Calculated properties

Formula, Space group, System, Method, Result
Sr3Au2Ga4 (0 1 0) surface, C2/m, 6.7 Å film, r2SCAN, mean distance to the nearest neighbour 2.770 Å; distance between the film's outermost nuclei 5.918 Å; shortest distance between two atoms 2.431 Å
PdAg2 (0 0 1) surface, Pnma, 9.1 Å film, r2SCAN, mean distance to the nearest neighbour 2.749 Å; distance between the film's outermost nuclei 7.104 Å; shortest distance between two atoms 2.705 Å
Sr2LaTe3 (11-20) surface, P-3m1, 9.2 Å film, r2SCAN, mean distance to the nearest neighbour 3.212 Å; distance between the film's outermost nuclei 7.345 Å; shortest distance between two atoms 3.117 Å
Zr2N2Se (10-11) surface, P63/mmc, 9.2 Å film, HSE06, mean distance to the nearest neighbour 2.169 Å; distance between the film's outermost nuclei 8.391 Å; shortest distance between two atoms 1.868 Å
NiAgZn4, C2/m, "(100) surface, 12.9 Å film", r2SCAN, mean distance to the nearest neighbour 2.500 Å; distance between the film's outermost nuclei 11.16 Å; shortest distance between two atoms 2.423 Å
Nb2MoGa2, P4/mbm, "(100) surface, 6.7 Å film", r2SCAN, mean distance to the nearest neighbour 2.601 Å; distance between the film's outermost nuclei 5.708 Å; shortest distance between two atoms 2.564 Å
Sn5Se5S (1 0 0) surface, C2/m, 18.3 Å film, r2SCAN, mean distance to the nearest neighbour 2.747 Å; distance between the film's outermost nuclei 17.16 Å; shortest distance between two atoms 2.620 Å
Ti6In2N (10-10) surface, P-3m1, 20.4 Å film, r2SCAN, mean distance to the nearest neighbour 2.265 Å; distance between the film's outermost nuclei 18.98 Å; shortest distance between two atoms 2.012 Å
Ta8Nb3 (1 1 0) surface, C2/m, 8.9 Å film, r2SCAN, mean distance to the nearest neighbour 2.728 Å; distance between the film's outermost nuclei 7.857 Å; shortest distance between two atoms 2.627 Å
Hf5Co4Pd (1 0 1) surface, P4/mmm, 9.2 Å film, r2SCAN, mean distance to the nearest neighbour 2.645 Å; distance between the film's outermost nuclei 8.503 Å; shortest distance between two atoms 2.537 Å
4Ha-TaSe2, -, "sheet, 2 layers", r²SCAN+D3(BJ), mean distance to the nearest neighbour 2.592 Å; height between the outermost atoms 9.723 Å; mean spacing of the layers 6.400 Å
Y2PtTe, -, "(11-20) film, about 12 Å thick (on the ordered crystal's own axes), with Ir for the outermost Pt", PBEsol, mean distance to the nearest neighbour 2.803 Å; height between the outermost atoms 10.81 Å; distance from a replaced site to the nearest atom of the rest of the film 2.646 Å
TlF3 (1 0 0) surface, Pnma, 8.8 Å film, r2SCAN, mean distance to the nearest neighbour 2.147 Å; distance between the film's outermost nuclei 8.178 Å; shortest distance between two atoms 2.067 Å
SrAg2GaSn (0 1 0) surface, Imm2, 9.0 Å film, r2SCAN, mean distance to the nearest neighbour 2.777 Å; distance between the film's outermost nuclei 7.076 Å; shortest distance between two atoms 2.545 Å
RbMgBi (1 0 0) surface, P4/nmm, 4.9 Å film, HSE06, mean distance to the nearest neighbour 3.120 Å; distance between the film's outermost nuclei 3.389 Å; shortest distance between two atoms 2.873 Å
Sr3Ca5, R-3m, "(11-20) surface, 8.0 Å film", r2SCAN, mean distance to the nearest neighbour 3.902 Å; distance between the film's outermost nuclei 6.563 Å; shortest distance between two atoms 3.762 Å